DFT results

## trigonal WSnS2Se2 in P-3m1
rev-vdW-DF2+SOC results
electronic density of states near the Fermi level (within about 0.2 eV): 0.271 states/eV per atom

## orthorhombic TaZrN2 in Pmma
TM results
electronic density of states near the Fermi level (within about 0.2 eV): 0.409 states/eV per atom